{"compound": "GaN", "system": "nearest-neighbor Sc_Ga–Mn_Ga pair, charge 0, spin 2, about Cs symmetry, nucleus: Ga with 4 N at 1.93 to 1.96 Å, 3.22 Å from the atom with the most spin, mean of 2 alike", "method": "HSE06", "remark": "the isotropic part lacks core polarization", "gallium-69 hyperfine parameter along the principal axis of weakest coupling [MHz]": 16.9, "middle principal value of A(⁶⁹Ga) by magnitude [MHz]": 17.2, "largest-magnitude principal value of the ⁶⁹Ga hyperfine tensor [MHz]": 21.2}